DFT results

| crystal | space group | case | theory | surface energy [J/m2] |
|---|---|---|---|---|
| tetragonal SnAuNb₂ (001) | I4/mmm, no. 139 | a half-occupied layer of AuSn termination above 2 Nb | r2SCAN meta-GGA | 2.01 |